## a free-standing (100) film of 6 cation layers cut from polar orthorhombic (Pca21) ZrO2, polar axis c, with 3 H2O taken up on each face per 26 Å² cell
r²SCAN on r²SCAN+rVV10 geometries results
remark: not checked against measurements; some molecules are loosely bound and turn easily; sensitive to the arrangement of H
absolute vacuum-level difference between the two surfaces: 0.04 eV

## isolated slab with 5 metal-atom layers built from bulk P21/c Hf₀.₅Zr₀.₅O₂ in the (1̄11) orientation, alternating Hf/Zr layers, coverage of 1 NH₃ per 44 Å² surface cell on each side
r²SCAN on r²SCAN+rVV10 geometries results
remark: not checked against measurements; sensitive to the arrangement of H
absolute vacuum-level difference between the two surfaces: 0.01 eV

## a free-standing (-101) film of 8 cation layers cut from monoclinic (P21/c) HfO2, with 3 NH3 taken up on each face per 35 Å² cell
PBEsol on r²SCAN+rVV10 geometries results
remark: not checked against measurements; some molecules are loosely bound and turn easily; sensitive to the arrangement of H
absolute vacuum-level difference between the two surfaces: 0.49 eV

## substrate-free ultrathin film of anatase-type TiO₂ (parent space group I41/amd, (101) orientation, 4 cation layers), 2×1 surface supercell (39 Å²), each surface carrying 2 substitutional NH on O sites
PBEsol on r²SCAN+rVV10 geometries results
remark: not checked against measurements; sensitive to the arrangement of H
absolute vacuum-level difference between the two surfaces: 0.01 eV